We ran GGA-PBEsol on CdPb<sub>3</sub>TeSe<sub>3</sub> in Cm, #8 (remark: doubtful) and found that its E<sub>f</sub> is -0.43 eV/atom.
When Ge<sub>5</sub>Si<sub>11</sub> in Pm, #6 (-1% biaxial strain parallel to (001)) is calculated with GGA-PBEsol, the atomic volume is 20.6 Å³/atom.
When TiPtSe4 in P2/m (at 2 GPa) is calculated with LDA (remark: doubtful), the density of electronic states g(E) within roughly 0.2 eV on either side of the Fermi level is 0.306 states/eV per atom.
We ran GGA-PBE on Li6Hf2O7 in C2/c (-1.5% biaxial strain in the (001) plane) and found that its atomic volume is 10.2 Å³/atom.
When Zr<sub>2</sub>NbSiO<sub>8</sub> in Cmmm, #65 is calculated with MACE-MPA-0 (machine-learned potential), the Hill-averaged shear modulus G<sub>H</sub> is 88.59 GPa and the polycrystalline Young's modulus (Hill) is 231.6 GPa.
We ran r2SCAN+rVV10 on Y<sub>3</sub>BiO<sub>4</sub>Se<sub>2</sub> in Amm2, #38 (+1% biaxial strain in (010), no Poisson relaxation) and found that its m<sub>e</sub>* is 0.93 m0.
When TaSnS2Se2 in P3m1 (-0.8% biaxial strain in the (0001) plane) is calculated with optB88-vdW (remark: doubtful), the E<sub>strain</sub> is 1.285 meV per atom.
We ran GFN1-xTB (tight binding) on SnSi5 in P3m1 and found that its atomic volume is 23.4 Å³/atom.
We ran HSE06@PBE on GaAl<sub>4</sub>BN<sub>6</sub> in Cm, #8 (at p = 9 GPa) and found that its calculated band-gap energy is 5.06 eV.
We ran GGA-PBE on Ni<sub>3</sub>Cu<sub>3</sub>Sn<sub>2</sub> in Amm2, #38 (-1.2% biaxial strain parallel to (100)) and found that its unit-cell edge length a is 4.355 angstrom, its b-axis length is 5.384 angstrom, its lattice constant c is 9.247 angstrom, its calculated density is 9.255 g/cc, its average nearest-neighbor distance is 2.568 angstrom and its min. Ni–1NN distance is 2.555 angstrom.
When CuAl in P4/mmm (on the lattice of TiAl) is calculated with SevenNet-0 (machine-learned potential) (remark: without LO-TO splitting), the highest Γ-point phonon frequency is 96 cm⁻¹.
We ran SevenNet-0 (machine-learned potential) on ReFeCoNi in Pmmm (remark: not the ground state) and found that its atomic volume is 11.7 Å³/atom.
We ran LDA on Mg<sub>4</sub>ZnO<sub>5</sub> in Immm, #71 (at the lattice parameters of Mg<sub>4</sub>CdO<sub>5</sub>) and found that its m<sub>e</sub>* is 0.32 m0.
When Mn<sub>2</sub>PCl in R-3m, #166 (at p = 6 GPa) is calculated with PET-OMat-S (machine-learned potential), the atomic volume is 14.1 Å³/atom.
When GeO2 in C2/c (+1.6% biaxial strain in the (001) plane) is calculated with PET-OMat-S (machine-learned potential), the E<sub>strain</sub> is 1.987 meV per atom and the avg. in-plane stress (+ = tension) is 1.175 GPa.
When In<sub>2</sub>PSb in P3m1, #156 (at p = 3 GPa) is calculated with GGA-PBE, the wavenumber of the lowest-lying optical phonon at the Brillouin zone centre (negative if imaginary) is 30.39 cm⁻¹.
We ran GGA-PBE on CuAu-ordered Ga<sub>2</sub>PAs in P-4m2, #115 (+1.6% biaxial strain in (001), no Poisson relaxation) and found that its m<sub>h</sub>* (harmonic average over directions) is 0.095 m0, its E<sub>strain</sub> is 5.046 meV per atom and its avg. in-plane stress (+ = tension) is 2.359 GPa.
When Sn2GeTe3S2Se in P3m1 is calculated with LDA (remark: doubtful: it includes the strain energy of another functional's geometry), the E<sub>f</sub> is -0.14 eV/atom.
We ran Stillinger-Weber (force field) on Zn<sub>8</sub>S<sub>7</sub>Se in P3m1, #156 (uniaxial strain ε = +2% along [0001]) and found that its atomic volume is 20.3 Å³/atom.
Experiment gives MgTa2O6 (tetragonal, FeTa2O6 type, P42/mnm) at ambient pressure a = 4.71, c = 9.2 Å. When trirutile-type MgTa<sub>2</sub>O<sub>6</sub> (at p = 16 GPa) is calculated with GGA-PBEsol, the unit-cell edge length a is 4.601 angstrom, the lattice constant c is 9.023 angstrom, the calculated density is 8.383 g/cc, the average nearest-neighbor distance is 1.958 angstrom, the min. Ta–1NN distance is 1.949 angstrom and the longest center-to-vertex distance in the Ta coordination polyhedron is 1.970 angstrom.
We ran GFN1-xTB (tight binding) on Ru<sub>11</sub>Rh in Amm2, #38 (+2.4% biaxial strain parallel to (010)) and found that its E<sub>strain</sub> is 21.57 meV per atom and its avg. in-plane stress (+ = tension) is 9.592 GPa.
When SnWS<sub>4</sub> in P3m1, #156 is calculated with r2SCAN+rVV10, the calculated band-gap energy is 0.00 eV.
When ThSbTe in P4/nmm is calculated with PET-OMat-S (machine-learned potential), the bulk modulus B is 70 GPa.
As measured, unstrained FeSi (ε, B20, P213) has a band gap of 0.06 eV. We ran GW (G₀W₀@PBE) on ε-FeSi in P213 (+1% biaxial strain in the (111) plane) (remark: doubtful: the k-points may have missed a band edge, or a crossing of bands) and found that its calculated band-gap energy is 0.17 eV.